Simulation summary

compound	symmetry	method	E_form [eV atom⁻¹]
Ga6AsN5	P31m	PET-MAD-S 1.6 (machine-learned potential)	-0.47